Within LDA, a tin atom occupying an aluminum lattice site in Al1 B2 (P6/mmm) (on 1 of 8 sublattice sites) (remark: doubtful: it includes the strain energy of another functional's geometry) is found to have a ΔE_sub of 3.5 eV.
Within r2SCAN+rVV10, In substituting for Sn in Pb4SnSeTe4 (R-3m) (1 in 4) is found to have a ΔE_sub of 0.1 eV.
A tin atom occupying an arsenic lattice site (9-fold site) in As4 Rh6 Sr1 (P-6m2) (on 1 of 12 sublattice sites) was studied in r²SCAN, where its ΔE_sub equals 0.4 eV.
Within r²SCAN, a phosphorus atom occupying a sulfur lattice site (site 1 of 4) in Bi3 In1 S6 (Cmc21) (on 1 of 24 sublattice sites) is found to have a ΔE_sub of 2.0 eV.
Within r²SCAN, a manganese atom occupying a nickel lattice site in Heusler LiNi2Ge (Fm-3m) (on 1 of 16 sublattice sites) is found to have a ΔE_sub of 0.3 eV.
Within HSE06, an antimony atom occupying a tin lattice site in Co1 Mg2 Sn1 (P63/mmc) (on 1 of 8 sublattice sites) (remark: doubtful: it includes the strain energy of another functional's geometry) is found to have a ΔE_sub of -0.7 eV.
Cd substituting for Mg (next to 4 Hf and 8 In) in Mg3HfIn4 (C2/m) (1 in 12) was studied in MACE-MPA-0 (machine-learned potential), where its ΔE_sub equals 0.3 eV.
Te substituting for Se (site 2 of 2) in Cu2CdSnSSe3 (Cm) (1 in 12) was studied in PBEsol, where its ΔE_sub equals 0.5 eV.
A zinc atom occupying a cadmium lattice site (site 4 of 4) in ordered Cd0.8Hg0.2Se0.2Te0.8 (P1) (on 1 of 12 sublattice sites) was studied in MACE-MPA-0 (machine-learned potential), where its ΔE_sub equals 0.0 eV.
A hafnium atom occupying a tantalum lattice site in Mo1 Nb1 P3 Ta1 (P3m1) (on 1 of 4 sublattice sites) was studied in PET-MAD-S 1.6 (machine-learned potential), where its ΔE_sub equals -0.6 eV.
A silver atom occupying a rhodium lattice site (next to 2 Rh and 6 Sn) in Rh3 Sn4 (R-3m) (on 1 of 12 sublattice sites) was studied in r²SCAN, where its ΔE_sub equals 0.8 eV.
S substituting for As in In4P3As (Pmm2) (1 in 4) was studied in vdW-DF-cx (remark: doubtful: it includes the strain energy of another functional's geometry), where its ΔE_sub equals -0.1 eV.
A carbon atom occupying a nitrogen lattice site (site 4 of 8) in N8 Sc5 Y3 (Cm) (on 1 of 16 sublattice sites) was studied in r2SCAN+SOC (remark: doubtful: it includes the strain energy of another functional's geometry), where its ΔE_sub equals 4.2 eV.
Within HSE06, a tungsten atom occupying an aluminum lattice site in chalcopyrite AgAlS2 (on 1 of 10 sublattice sites) is found to have a ΔE_sub of 4.5 eV.
An iodine atom occupying a tellurium lattice site in Ag1 Lu1 Te2 (P-3m1) (on 1 of 18 sublattice sites) was studied in mBEEF (remark: doubtful: it includes the strain energy of another functional's geometry), where its ΔE_sub equals 0.6 eV.
A nitrogen atom occupying a carbon lattice site in 211 MAX phase Ti2AlC (on 1 of 8 sublattice sites) was studied in vdW-DF2 (remark: doubtful: it includes the strain energy of another functional's geometry), where its ΔE_sub equals -2.0 eV.
Within HSE06, Sb substituting for Mg in MgO2 (Pa-3) (1 in 16) is found to have a ΔE_sub of 8.5 eV.
A tellurium atom occupying a gallium lattice site (site 1 of 2) in hexagonal Ga2S3 (P61) (on 1 of 12 sublattice sites) was studied in PBEsol+D3(BJ) (remark: doubtful: it includes the strain energy of another functional's geometry), where its ΔE_sub equals 3.0 eV.
Within MACE-MPA-0 (machine-learned potential), a nitrogen atom occupying a sulfur lattice site in S4 Ti5 (I4/m) (on 1 of 12 sublattice sites) is found to have a ΔE_sub of 0.5 eV.
Within r²SCAN, an antimony atom occupying a silicon lattice site (6-fold site) in Al2 Fe3 Si3 (P-1) (on 1 of 12 sublattice sites) (remark: doubtful) is found to have a ΔE_sub of 1.9 eV.
Hf substituting for Co in hcp Co (P63/mmc) (1 in 36) was studied in PBEsol, where its ΔE_sub equals -0.1 eV.
Within HSE06, a lead atom occupying a silver lattice site in Ag1 Pt1 (Pmmn) (on 1 of 16 sublattice sites) (remark: doubtful: it includes the strain energy of another functional's geometry) is found to have a ΔE_sub of 0.2 eV.
Within HSE06, a molybdenum atom occupying a zirconium lattice site (15-fold site) in Mg1 N1 Zr3 (Cmcm) (on 1 of 18 sublattice sites) is found to have a ΔE_sub of 1.6 eV.
A tin atom occupying a platinum lattice site in L11 PtCu (R-3m) (on 1 of 16 sublattice sites) was studied in r²SCAN, where its ΔE_sub equals 0.3 eV.